Compound & Symmetry & Case & Functional & Remark & Bulk modulus [GPa] & experimental value \\
\hline
Cd2Zn2TeSe2S & #160 & (1,1) superlattice & SevenNet-l3i5+D3(BJ) (machine-learned potential) & - & 52 & - \\
Cd4Zn2Se3S3 & #6 & (1,1) superlattice & Stillinger-Weber (force field) & - & 65 & - \\
LiCuClBr & Pm & 1 + 1 superlattice & LDA & - & 40 & - \\
intermetallic PtNi2Cu & #156 & - & EAM (force field) & - & 156 & - \\
Pb2CSi & #115 & - & PET-OMAD-S (machine-learned potential) & - & 62 & - \\
intermetallic RuPtIr2Co2 & #6 & (1,1) superlattice & SevenNet-l3i5 (machine-learned potential) & - & 247 & - \\
Al4P3N & #38 & - & PET-OMAD-S (machine-learned potential) & - & 95 & - \\
Na2Mg2SbAs & #51 & (1,1) superlattice & PET-MAD-S 1.6 (machine-learned potential) & - & 29 & - \\
zinc-blende InSb & F-43m & - & optB86b-vdW & - & 40 & bulk modulus 48.31 GPa \\
intermetallic NiAgCu2 & #123 & - & SevenNet-0 (machine-learned potential) & - & 136 & - \\
zinc-blende SiGe & - & (1,1) superlattice & Tersoff (force field) & - & 86 & - \\
AgAlSeS & #81 & (2,2) superlattice & PET-OMAD-S (machine-learned potential) & - & 64 & - \\
intermetallic V3Mn3SnPb & #156 & (2,2) superlattice & PET-OMat-S (machine-learned potential) & - & 99 & - \\
FeCo2BSn & #123 & - & PET-OMat-S (machine-learned potential) & - & 174 & - \\
NbSbTe8 & P422 & 1 + 1 superlattice & PET-OMat-S (machine-learned potential) & - & 18 & - \\
intermetallic CoPd2Ni2 & #160 & - & PET-OMat-S (machine-learned potential) & - & 181 & - \\
Al2SbAs & #29 & (2,2) superlattice & PET-OMat-S (machine-learned potential) & - & 57 & - \\
aluminum indium gallium phosphide AlInGaP3 & #7 & (2,2) superlattice & GFN1-xTB (tight binding) & - & 71 & - \\
tungsten chromium molybdenum nitride W2CrMoN4 & #164 & (1,1) superlattice & MACE-MPA-0 (machine-learned potential) & - & 409 & - \\
barium bismuth antimonide Ba4BiSb & #123 & (2,2) superlattice & WC & - & 29 & - \\
WSiGe & #67 & (2,2) superlattice & LDA & - & 219 & - \\
barium strontium chloride BaSrCl4 & #59 & (2,2) superlattice & PBE & - & 32 & - \\
BaSrCa2N2Cl2 & R3m & 1 + 1 superlattice & PBE & - & 50 & - \\
HfCrCN & #156 & - & MACE-MPA-0 (machine-learned potential) & not the ground state & 140 & - \\
zinc-blende gallium antimonide & - & - & r²SCAN & - & 52 & bulk modulus 57.92 GPa \\
Ca4AsPO & #123 & (2,2) superlattice & MACE-MPA-0 (machine-learned potential) & - & 58 & - \\
Ta2TiWC2N2 & #156 & (1,1) superlattice & PET-OMat-S (machine-learned potential) & - & 290 & - \\
TaMoN2 & P-6m2 & - & PET-OMat-S (machine-learned potential) & - & 354 & - \\
Sn4SSeTe2 & Pm & - & LDA & - & 40 & - \\
MgCdZn2S4 & P3m1 & 1 + 1 superlattice & MACE-MPA-0 (machine-learned potential) & - & 60 & - \\
Zn4TeSeS2 & #115 & (1,1) superlattice & Stillinger-Weber (force field) & - & 90 & - \\
hafnium tin selenide HfSn3Se8 & #166 & - & MACE-MPA-0 (machine-learned potential) & - & 28 & - \\